Computed values

HSE06-D3(BJ)//r2SCAN+rVV10 with a ωB97M-V cluster correction gives the etch step (*Si)SiI3 + I(g) → *Si• + SiI4(g) (I• breaking the last Si-Si back bond; once the site has reacted with 2 HI) on Si(100)-(2×1) passivated with one H per dimer atom (two per dimer) (A = 1.18 nm² per surface cell) (remark: not checked against measurements; its electronic state is in doubt; other bonds change too; without the halogen atom's spin-orbit coupling) a ΔE_rxn (separated reactants → adsorbed products, before desorption) of -1.15 eV.
HSE06 + Boltzmann transport with a constant mean free path gives cubic Al₂Ni₆Y₃ (space group Im-3m) (r2SCAN-relaxed structure) (remark: the same calculation in r2SCAN missed its lab check; the mean Hall coefficient's sign depends on the scattering that is assumed) an ordinary Hall effect (OHE) coefficient at 295 K (weak field, negative for electrons) of 5.46 ×10⁻¹⁰ m³/C.
r2SCAN+rVV10//rev-vdW-DF2 gives CH3NC adsorbed on Si-terminated MnP-type RhSi(011) (axes b < a < c) (remark: the same calculation in rev-vdW-DF2 missed its lab check) a formation energy E_f with respect to gaseous CH₄, NH₃ and H₂ of 3.24 eV.
r2SCAN+rVV10 gives an F atom (in C2F3O2; bonded to C; one of 3 alike) of the adsorbed product of the step OH* + CF3COOH → O2CCF3* + H2O on hydroxylated monoclinic ZrO₂(-111) surface (4.5 bridging OH/nm²) (coverage = 0.75/nm2) (remark: the product may have lower forms) a F–C bond length of 1.34 Å and a vertical distance above the highest heavy atom of the adsorbate-free surface of 3.0 Å.
harmonic transition-state theory on optB88-vdW//rev-vdW-DF2 gives the reaction Mo(CO)6* → Mo(CO)5* + CO* on Si-terminated Mo3Si(110) (remark: the same calculation in rev-vdW-DF2 missed its lab check on barriers; a bond is so stretched that an adsorbate may be little more than its pieces) a log10(k_rev/s⁻¹) at 300 °C, per site at unit coverages of -10.5.
r²SCAN predicts that Sb at the Si position next to P at the Ge position in zinc blende Si₀.₅Ge₀.₅ (ordered alloy, ground-state structure in each charge state) (remark: not checked against measurements) has a relaxation volume for q = +1, E_F at the VBM of 10.5 Å^3, a relaxation volume in charge state +1 with the Fermi level at the conduction band minimum of 7.7 Å^3, a slope of defect formation energy vs. (001) biaxial tensile strain, charge state +1, Fermi level at VBM of -72 meV/%, a lowest slope of formation energy vs. tensile strain among defect orientations, uniaxial stress along [110], charge +1, Fermi level at the valence band maximum of -64 meV/% and an upper limit over orientations of the formation energy vs. tensile strain slope, uniaxial stress along [110], charge +1, Fermi energy at the valence band edge of -6 meV/%.
r2SCAN+rVV10 predicts that 5-atom Cu cluster on the TiN(111) surface terminated with a monolayer of F substituting for the next N layer (lowest-energy structure found, unreacted with the surface) (remark: this method missed its lab check; an idealized termination) has an energy gain per atom on clustering of isolated adatoms (positive if clustering is favorable) of 1.84 eV, a ΔE for detaching one adatom to infinite separation on the surface of 2.50 eV, a ΔE per atom relative to bulk metal of 2.08 eV, a binding energy per atom relative to free atoms (positive = bound) of 2.05 eV and a ΔE of fission into supported clusters of size 3 and 2 of 2.43 eV.
B2GP-PLYP-D3(BJ)//ωB97X-D3(BJ) gives the gas-phase dissociation StBu → tBu + S (parent molecule: tert-butanethiyl radical) (remark: not checked against measurements) a bond dissociation energy at 0 K of 2.87 eV.
one-shot HSE06 on r2SCAN+rVV10 orbitals and geometries predicts that a free-standing HfO₂ slab (parent phase: polar orthorhombic Pca21, orientation: (100), cation layers: 5) (polar axis along c, clean surfaces) (remark: not checked against measurements; the k-mesh can miss a band edge) has a mean ionization potential (IP) of the top and bottom surfaces of 8.43 eV, an electron affinity averaged over both surfaces of 2.88 eV and a calculated band gap (counting any surface states) of 5.55 eV.
optB88-vdW//rev-vdW-DF2 gives the reaction Ti(CH3CH(CH2)CH3)F3* + H* → TiF3* + CH3CH(CH3)CH3* on Al-terminated γ-TiAl(110) (remark: this method puts whole depositions too far uphill) a surface reaction energy ΔE, each adsorbate in its own cell of 0.40 eV.
HSE06 gives an O vacancy defect in monoclinic ordered Hf₀.₅Zr₀.₅O₂ (space group Pc) (polar orthorhombic phase, Hf and Zr in alternate (001) planes, charge +1, spin 1/2, on the O site with 1 Hf and 2 Zr at a mean 2.11 Å, about C1 symmetry, nucleus: O with 2 Zr at 2.14 to 2.15 Å and 2 Hf at 2.14 to 2.29 Å, 2.15 Å from the atom with the most spin) a ¹⁷O Fermi contact term of -13.3 MHz, an A_dip(¹⁷O) (A∥ = A_iso + 2A_dip) of -2.04 MHz, a ¹⁷O C_Q of -1.18 MHz, an asymmetry parameter of the electric-field-gradient (EFG) tensor of 0.83, a spin density integrated over the atom's Voronoi cell of 0.013 electrons and a PAW-sphere s spin population of the atom of 0.001 electrons.
r2SCAN ΔSCF on r2SCAN+rVV10 geometries gives an S atom (bonded to 4 Mo of the surface) of reacted H2S (split into S (on Mo) and 2 × H (on Mo)) on bare Mo(110) (coverage 0.89 per nm²) (remark: not checked against measurements; other products may be lower) a XPS chemical shift of S 2p3/2 vs. S bonded to 2 H in H₂S(g) (adsorbate-free surface work function added) of -3.96 eV, an initial-state S 2p3/2 binding energy shift (vs. S bound to 2 H in gaseous H₂S, work function of the adsorbate-free surface added) of 0.51 eV and a S 2p3/2 binding-energy shift due to final-state effects, relative to sulfur bonded to 2 hydrogen atoms in gaseous H₂S, after adding the work function of the surface without adsorbates of -4.47 eV.
r2SCAN+rVV10 gives the fcc Cu(111) / one sheet of graphene / hcp Ru(0001) junction (ordered from the bottom up, 16:16:13 surface-cell coincidence, maximum strain 1.8%, close-packed rows of each crystal rotated from the preceding one's by 0° then 14°, zigzag rows for the 2D layer) (remark: an idealized interface) an interlayer spacing (between the lower Cu and the graphene) of 2.99 Å and a shortest Cu-C distance (between the lower Cu and the graphene) of 2.55 Å.
PBEsol (partly with r2SCAN force constants) + T-matrix and Boltzmann transport predicts that an As interstitial in diamond (C) (net charge +2, 1 unpaired e⁻, 1E20 defects/cc, temperature 300 K, relaxation-time approx., free-carrier scattering omitted) (remark: the same calculation in r2SCAN missed its lab check on dopants that give free carriers; leaves out scattering by the defect's spin or reorientation; from a small supercell, whose images affect the defect strongly) has a cut-off frequency below which phonon modes account for 50% of the lattice heat conduction of 4.7 THz and a phonon mean free path ℓ at which the normalised accumulated κ is 50% of 590 nm.
LAK on r2SCAN geometries gives a Ga atom (neighbours O at 1.84, 1.87 and 1.88 Å; nearest metal Zn at 2.80 Å; 2.07 Å from the defect) with the most spin in its sphere at an O vacancy (charge +1; the missing O was bonded to 2 Ga and 1 Zn; nearest metals Zn at 1.9 Å, Ga at 2.1 Å, Ga at 2.3 Å, Ga at 3.5 Å and Zn at 3.8 Å) in a-GaZnO (Ga:Zn = 2:1) (remark: not checked against measurements; a learned potential made the glass; the isotropic part lacks core polarization; this form is never the stable one in HSE06) a ⁶⁹Ga isotropic hyperfine coupling constant of 1524 MHz, a ⁶⁹Ga principal HFCC (smallest in magnitude) of 1452 MHz, a principal ⁶⁹Ga hyperfine coupling constant of intermediate magnitude of 1453 MHz and a ⁶⁹Ga HFC tensor principal value of greatest magnitude of 1666 MHz.
rev-vdW-DF2 on r2SCAN+rVV10 geometries gives the reaction Al-O + H2O → Al-OH + H-O of one molecule with one Al-O bond in amorphous-phase Al₂SiO₅ (attack on the Al of one AlO4 unit, at a 1.7 Å bond selected for a low-lying TS and product, leaving O shared by 2 Al at an angle of 126°) (remark: barely checked against measurements; a learned potential made the glass; other bonds change too; probably about 0.2 eV too low, to judge by coupled cluster on molecules; the search is unsure in glasses with a metal; the attacked bond doesn't fully break) an energy of the transition state with respect to the separated reactants (free molecule and glass) of -1.02 eV.
PBEsol gives In-doped wurtzite AlN with In on 8.33% of cation sites ((0001) film, +3% biaxial strain, one Al₄₄In₄N₄₈ SQS) (remark: the same calculation in r2SCAN+rVV10 missed its lab check) an ε_∞,⊥ of 4.88 and an ε_∞ parallel to c of 5.06.
HSE06 predicts that monoclinic (P21/c) Hf0.5Zr0.5O2 with uncompensated vacancies on 6.25% of the O sites (stress-free, one quasi-random Hf16Zr16O60 cell) (remark: not checked against measurements) has an ε_r^S (static, mean) of 18.7, a ⟨ε_∞⟩ of 5.21, a lowest principal low-frequency permittivity at constant strain, electronic plus ionic of 15.9, an intermediate principal component of the static permittivity tensor (clamped) of 18.9 and a largest principal static dielectric constant at fixed strain of 21.4.
RPBE//rev-vdW-DF2 predicts that Al(C₂H₅)Cl adsorbed on the Al/Rh-terminated RhAl(110) surface (remark: the same calculation in rev-vdW-DF2 missed its lab check) has an E_f (vs. Al(s), CH₄(g), HCl(g), H₂(g)) of -0.51 eV.
CCSD(T)//ωB97X-D3(BJ) gives electron-impact ion-pair formation from gas-phase HCOF giving HCO⁺ and F⁻ (remark: not checked against measurements) a thermodynamic threshold (T = 0 K) of 9.89 eV.
LAK on r2SCAN geometries predicts that an In atom (bonded to 5 O; to 6 O without the defect; 2.48 Å from the defect) at an O vacancy (charge 0; the missing O was bonded to 2 In, 1 Ga and 1 Zn; nearest metals Ga at 1.5 Å, Zn at 1.8 Å, In at 2.0 Å, In at 2.5 Å and Zn at 3.3 Å) in amorphous InGaZnO4 (cooled at 3 K/ps) (remark: such values missed their lab check, which had only other elements; a learned potential made the glass) has a ¹¹⁵In quadrupolar coupling constant C_Q of -189 MHz.
PBE0-D3(BJ)/SMD//B3LYP-D4 with 12 explicit outer waters predicts that the aqueous equilibrium [MoOF2(OH)(H2O)2] + HF ⇌ [MoOF3(H2O)2] + H2O (remark: not checked against measurements, and ωB97M-V/SMD's mean absolute error on binding constants is 1.8 log units) has a logarithm of the equilibrium constant (log_10 K) at 25 °C of 3.2.
PBEsol predicts that A15 Mo₃Ge (space group Pm-3n) (remark: not checked against measurements) has a S_F, summed over both spins of 32.5 Å⁻², an average Fermi velocity of 6.27 ×10⁵ m/s and a g(E_F), electronic density of states per atom at the Fermi level of 0.489 states/(eV atom).
ωB97M-V//PBE0-D3(BJ) gives gaseous Fe(CO)4 (remark: a ground state's spin is unsure) an E_S − E_T of 43.4 kJ mol⁻¹.
ωB97X-D3(BJ) gives gaseous Mo(C4H6)⁺ (quartet, cation of: (butadiene)molybdenum) an E_ZPE of 2.390 eV.
r²SCAN predicts that hexagonal OsHfP (space group P-62m) (r2SCAN-relaxed structure) has an average Fermi velocity of 3.39 ×10⁵ m/s.
HSE06 predicts that polar orthorhombic (Pca21) ZrO2 with Al on 6.25% of the cation sites, Ga on 6.25% of the cation sites and compensating vacancies on 3.12% of the O sites (stress-free, one quasi-random Zr28Al2Ga2O62 cell) (remark: not checked against measurements; the polar phase is strongly distorted) has a lattice parameter a of 5.269 Å, a b-axis lattice parameter of 5.030 Å and a cell length c of 5.068 Å.
RPA@PBEsol//r2SCAN+rVV10 gives H₂O adsorbed on amorphous SiO₂ with 4.1 F per nm² (intact molecule, surface coverage 0.69 nm^-2) (remark: not checked against measurements; one small patch, and a learned potential made the glass; the surface is metastable, as it has a lower form) an E_slab+ads − E_slab − E_ads,free of -0.26 eV.
r2SCAN + transition-state theory with r2SCAN vibrations gives interstitial Ni in NiSi (space group Pnma) (remark: this method missed its lab check on diffusion in compounds) a log10 D_d ∥ b (defect diffusivity in cm²/s, T = 300 °C) of -18.8.
transition-state theory on rev-vdW-DF2//r2SCAN+rVV10 gives the reaction Mo(C6H6)2 → Mo(C6H6)* + C6H6 on OH-terminated amorphous Al₂O₃ (7.2 OH nm⁻²) (1.11 nm² supercell, gas pressure 10 Pa) (remark: this method missed its lab check on sticking probabilities; a higher saddle may lie on the way; a lower path may exist; a structure isn't fully relaxed; an upper limit; one patch of a glass that a learned potential made; other bonds change too; the slab has a lower form) a log10 of the net rate per site in s⁻¹ at 150 °C, ignoring competing reactions of -12.2, a log10 of the net rate per site in s⁻¹ at 250 °C, ignoring competing reactions of -9.7, a log10 of the net rate per site in s⁻¹ at 350 °C, ignoring competing reactions of -7.9 and a log10 of the net rate per site in s⁻¹ at 450 °C, ignoring competing reactions of -6.7.
harmonic transition-state theory on r2SCAN+rVV10//rev-vdW-DF2 gives the decomposition of MoOCl₄* to MoCl₄* + O* over silicon-terminated tetragonal MoSi₂(112) with preadsorbed molybdenum (19.4 atoms/nm²) (lateral cell area: 1.24 nm²) (remark: the same calculation in rev-vdW-DF2 missed its lab check on clean surfaces' barriers; the surface itself rearranges; the layer rearranges into a lower form than its reference; an adsorbed state may be short-lived; it may split as it lands; the barrier may be far too high, as the path may not begin at the reactant's lowest pose; only an estimate, as no saddle converged; may be too fast, as any rise to the separated fragments isn't counted) a log10 of the forward rate constant in s⁻¹ at 200 °C of 8.6, a log10 of the forward rate constant in s⁻¹ at 300 °C of 9.4 and a log10 of the forward rate constant in s⁻¹ at 400 °C of 9.9.
transition-state theory on CCSD(T)//PBE0-D3(BJ) gives the gas-phase reaction Ir(allyl)(cod) + NH3 → Ir(NH2)(cod) + propene (cod: 1,5-cyclooctadiene) (remark: not checked against measurements; the saddle lies below the separated products; a species has a lower, rearranged form; the barrier from the reactants' complex may be much higher) a log10(k′/s⁻¹), with k′ the pseudo-first-order rate constant at 100 Pa co-reactant and 200 °C of -5.0, a log10(k′/s⁻¹), with k′ the pseudo-first-order rate constant at 100 Pa co-reactant and 300 °C of -3.7 and a log10(k′/s⁻¹), with k′ the pseudo-first-order rate constant at 100 Pa co-reactant and 400 °C of -2.9.